formula, space group, case, method, remark, result
"short-circuited metal-insulator-metal stack (metal: W(111), insulator: wurtzite Al₀.₈₆B₀.₁₄N(0001))", -, "8 cation planes thick, ordered alloy with zigzag chains of the rarer cation, bcc W strained to fit the film, abrupt single-domain model", r2SCAN+rVV10, not checked against measurements, "minor principal strain imposed on the electrode to fit the film (positive in tension) 3.7 %; higher principal misfit strain in the electrode fitted to the film (+ tensile, − compressive) 4.0 %"
amorphous In-Zn-O with In:Zn = 2:1, -, "O atom (bonded to 2 In and 2 Zn; 3.89 Å from the defect) at an O vacancy holding one H (charge +1; as H on metal; the missing O was bonded to 3 In and 1 Zn; nearest metals In at 2.1 Å, In at 2.2 Å, In at 2.5 Å, Zn at 2.7 Å and In at 3.6 Å)", LAK on r2SCAN geometries, such values missed their lab check; a learned potential made the glass; includes a lasting rearrangement of the glass, electric quadrupole coupling constant C_Q of the O-17 nucleus -1.03 MHz
amorphous In-Ga-Zn oxide (In:Ga:Zn = 2:1:3), -, "In atom (bonded to 5 O; 3.59 Å from the defect) at interstitial H (charge -1; as a hydroxyl; nearest metals Zn at 2.4 Å, Zn at 2.5 Å, Ga at 2.5 Å, In at 2.8 Å and Ga at 3.0 Å)", r2SCAN, "such values missed their lab check, which had only other elements; a learned potential made the glass; metals trap two of the electrons, and in HSE06 such forms are almost never as stable as charge +1; includes a lasting rearrangement of the glass", nuclear quadrupole interaction constant C_Q(¹¹⁵In) 256 MHz; η (EFG) 0.74
amorphous In-Ga-Zn-O (In:Ga:Zn = 2:1:2), -, "O atom (bonded to 1 In, 1 Ga and 1 Zn; 3.33 Å from the defect) at interstitial H (charge -1; as H on metal; nearest metals Zn at 1.6 Å, Ga at 1.8 Å, In at 2.8 Å, In at 3.1 Å and In at 3.3 Å)", LAK on r2SCAN geometries, such values missed their lab check; a learned potential made the glass; usually not the lowest form at this charge, electric quadrupole coupling constant C_Q of the O-17 nucleus 5.15 MHz
(101̄0) surface of AlN with one NH₂ group bound to each outermost aluminum atom and one hydrogen atom to each outermost nitrogen atom, -, "C atom (in C2H3O2, which has no bond to the surface; bonded to 2 O and C) of reacted acetic acid (split into C2H3O2 (with no bond to the surface) and H (on N)), coverage 1.08 per nm²", r2SCAN+rVV10, other products may be lower, shortest C-O bond distance 1.26 Å; longest C–O bond length 1.27 Å; bond distance R(C–C) 1.51 Å; height h above the top non-H atom of the adsorbate-free slab 1.5 Å
solid La(C17H29)2(BH4) (C17H29 has SMILES CC(C)(C)c1cc(C(C)(C)C)[c-](C(C)(C)C)c1), -, "molecular crystal, space group C2/c, 2 formula units per primitive cell, hypothetical packing copied from the Dy analogue", r2SCAN-D4//rev-vdW-DF2, the same calculation in rev-vdW-DF2 missed its lab check on differences between like compounds; the molecule's bonding changes as it leaves the crystal, "vibrationless sublimation energy Δ_subE at 0 K 122.8 kJ/mol; ΔH_subl at 298 K (est., static energy less 2RT) 117.9 kJ/mol; D4 term of the sublimation energy excluding zero-point and thermal effects 104.4 kJ/mol"
c-BAs, -, "C incorporated on the As sublattice complexed with the H interstitial (C(As)–Hᵢ), charge 0, C3v symmetry, local vibrational mode: the 3rd highest of 9, shared by the defect's H and C, 2-fold degenerate", HSE06 at r2SCAN's lattice, -, harmonic frequency calculated in the 64-atom host supercell with one k-point 843 1/cm
In2O3 (Ia-3) with Se on 1.04% of the O sites (4.8×10²⁰ cm⁻³), -, "periodic array of neutral dopants, at the undoped r2SCAN lattice, no spin-orbit coupling", LAK on r2SCAN geometries, not checked against measurements, "calculated band center of the Se p-derived in-gap state above the valence band edge 0.67 eV; calculated lowest energy of the Se-derived p level in the gap, relative to the valence band maximum 0.66 eV; calculated E_top(Se p gap level) − E_VBM 0.69 eV; occupancy of the Se p level in the band gap 100 %; projected weight on Se of the Se p-orbital gap state 29 %"
cubic InP, "F4̄3m, No. 216", "As incorporated on the P sublattice complexed with a P monovacancy (As(P)–V(P)), in the lowest form on its migration path", DD-r2SCAN, a rival form or path lies close; the same calculation in r2SCAN missed its lab check, "trace of the relaxation volume tensor for q = -1, E_F at the VBM -20.2 Å3; defect relaxation volume in charge state -1 at E_F = E_CBM -34.3 Å3"
"O-site vacancy in amorphous quaternary In–Ga–Sn–O, In:Ga:Sn = 4:1:1", -, "Fermi level at the conduction band minimum, against ½O2", HISS, "a learned potential made the glass; not checked against measurements; some of its traps are shallow in r2SCAN, and may ionise in a larger cell", site-to-site standard deviation of the formation energy in charge state 0 0.51 eV
A-La₂O₃, -, "Ge incorporated on the La sublattice complexed with Si incorporated on the La sublattice (Ge(La)–Si(La)), charge -1, spin 1/2, about C1 symmetry, nucleus: Si with 4 O at 1.62 to 1.68 Å and 1 La at 3.22 Å, part of the defect, 4.25 Å from the atom with the most spin", r2SCAN on HSE06 geometries, this charge is never the stable one, spin-up minus spin-down electron count in the atom's Voronoi cell 0.002 electrons
Ta2N, P-31m, Zr on Ta's site, optB86b-vdW on r2SCAN geometries, not checked against measurements, "Zr impurity formation energy, referenced to bulk Zr and bulk Ta -0.63 eV"